r²SCAN predicts that monoclinic Na₂SrCo(PO₄)₂ (P2₁/c, #14) (element: Na) has an energy above rivals once emptied of Na of 37 meV per atom.